Simulation summary

compound & system & method & remark & result \\
\hline
methylated amorphous SiO2 (a model of SiOCH), with 2.8 Si-CH3 and 1.4 OH per nm² & butanal adsorbed, 1.45 nm² cell & transition-state theory on ωB97M-V//r2SCAN+rVV10 & not checked against measurements; one patch of a glass that a learned potential made; the slab may have a lower form & Arrhenius activation energy E$_a$,des for desorption of the intact molecule, T = 250 °C 0.76 eV; log10[k$_{des}$,mol (s⁻¹)] at 150 °C 8.3; log10[k$_{des}$,mol (s⁻¹)] at 250 °C 10.1; log10[k$_{des}$,mol (s⁻¹)] at 350 °C 11.2; log10[k$_{des}$,mol (s⁻¹)] at 450 °C 12.1 \\
amorphous Si$_3$N$_4$ with surface densities of 4.3 NH$_2$ and 4.3 NH per nm² & bis(ethylcyclopentadienyl)ruthenium adsorbed on a full inhibitor layer of trichloro(propyl)silane (bound by Si(nPr)Cl3 + H* → SiC3H7Cl2* + HCl; 2.6 per nm²), 1.16 nm² supercell & transition-state theory on ωB97M-V//r2SCAN+rVV10 & not checked against measurements; one patch of a glass that a learned potential made; the slab has a lower form; with estimated vibrations & Arrhenius activation energy E$_a$,des for desorption of the intact molecule, T = 250 °C 0.91 eV; log10[k$_{des}$,mol (s⁻¹)] at 150 °C 7.4; log10[k$_{des}$,mol (s⁻¹)] at 250 °C 9.5; log10[k$_{des}$,mol (s⁻¹)] at 350 °C 10.9 \\
bare W(110) surface & TaCl5 adsorbed on a full inhibitor layer of (dimethylamino)trimethylsilane (bound by SiMe3(NMe2) → SiC5H14N* + ½ H2; 2.0 per nm²), less one molecule per cell,, 1.48 nm² supercell & transition-state theory on r2SCAN+rVV10 & not checked against measurements; with estimated vibrations & Arrhenius activation energy E$_a$,des for desorption of the intact molecule, T = 400 °C 5.01 eV; log10 of the desorption prefactor of the molecularly adsorbed species in s⁻¹ at 400 °C 17.8; log10[k$_{des}$,mol (s⁻¹)] at 250 °C -30.5; log10[k$_{des}$,mol (s⁻¹)] at 400 °C -19.7; log10[k$_{des}$,mol (s⁻¹)] at 550 °C -12.9 \\
bare Ru(0001) & bis(cyclopentadienyl)ruthenium adsorbed on a full inhibitor layer of aniline (bound by aniline → C6H6N* + ½ H2; 1.9 per nm²), less one molecule per cell,, 1.57 nm² cell & transition-state theory on r2SCAN+rVV10 & not checked against measurements; with estimated vibrations & Arrhenius activation energy E$_a$,des for desorption of the intact molecule, T = 250 °C 2.52 eV; log10 of the desorption prefactor of the molecularly adsorbed species in s⁻¹ at 250 °C 17.3; log10[k$_{des}$,mol (s⁻¹)] at 150 °C -12.7; log10[k$_{des}$,mol (s⁻¹)] at 250 °C -7.0; log10[k$_{des}$,mol (s⁻¹)] at 350 °C -3.1 \\
amorphous HfO$_2$ surface with an OH density of 6.7 nm⁻² & HfI4 adsorbed on a full inhibitor layer of butanethiol (bound by BuSH + OH* → C4H9S* + H2O; 3.3 per nm²), 1.19 nm² supercell & transition-state theory on r2SCAN+rVV10 & not checked against measurements; one patch of a glass that a learned potential made; with estimated vibrations & Arrhenius activation energy E$_a$,des for desorption of the intact molecule, T = 250 °C 1.25 eV; log10 of the desorption prefactor of the molecularly adsorbed species in s⁻¹ at 250 °C 18.9; log10[k$_{des}$,mol (s⁻¹)] at 150 °C 4.0; log10[k$_{des}$,mol (s⁻¹)] at 250 °C 6.9; log10[k$_{des}$,mol (s⁻¹)] at 350 °C 8.8 \\
amorphous Al2O3 with 7.2 OH per nm² & MoCl5 adsorbed on a full inhibitor layer of butyltrihydroxysilane (bound by Si(nBu)(OH)3 + OH* → SiC4H11O3* + H2O; 3.6 per nm²), less one molecule per cell,, 1.11 nm² cell & transition-state theory on optB88-vdW//r2SCAN+rVV10 & not checked against measurements; one patch of a glass that a learned potential made; the reference layer relaxed to a lower form; the slab has a lower form; with estimated vibrations & Arrhenius activation energy E$_a$,des for desorption of the intact molecule, T = 400 °C 1.41 eV; log10[k$_{des}$,mol (s⁻¹)] at 250 °C 3.4; log10[k$_{des}$,mol (s⁻¹)] at 400 °C 6.5; log10[k$_{des}$,mol (s⁻¹)] at 550 °C 8.4 \\
clean (100) surface of TiN & 1,2,4-triazole adsorbed, 1.16 nm² supercell & transition-state theory on rev-vdW-DF2//r2SCAN+rVV10 & not checked against measurements & Arrhenius activation energy E$_a$,des for desorption of the intact molecule, T = 250 °C 0.93 eV; log10[k$_{des}$,mol (s⁻¹)] at 150 °C 5.8; log10[k$_{des}$,mol (s⁻¹)] at 250 °C 7.9; log10[k$_{des}$,mol (s⁻¹)] at 350 °C 9.4; log10[k$_{des}$,mol (s⁻¹)] at 450 °C 10.4 \\